At the HISS level, CoPtNi$_2$Si$_4$ in #38 (Amm2 ordered phase, 50% dissimilar pairs) (remark: doubtful: it includes the strain energy of another functional's geometry) shows a total energy minus that of the I4mm configuration in which 100% of pairs are unlike of -26.00 meV atom⁻¹.